Calculations on ScCu8Zn4 (space group I4/mmm, No. 139) with DFT (r2SCAN) yield a CIE 1976 lightness of 84, a CIELAB a* of 8, a yellowness (b*) of 4 and a C* (CIELAB color) of 9.
With DFT (r2SCAN), we obtain for Mg2ZrNbN4 (space group P2/m) a CIE 1976 lightness of 51, a CIELAB a* of -1, a yellowness (b*) of -20 and a C* (CIELAB color) of 20.
Calculations on PdCuIn4 (space group I422, No. 97) with DFT (r2SCAN) yield a CIE 1976 lightness of 86, a CIELAB a* of 0.00, a yellowness (b*) of -1 and a C* (CIELAB color) of 1.
Calculations on Sc3RhIn2Al3 (space group P-62m, No. 189) with DFT (r2SCAN) yield a CIE 1976 lightness of 76, a CIELAB a* of 2, a yellowness (b*) of 5 and a C* (CIELAB color) of 5.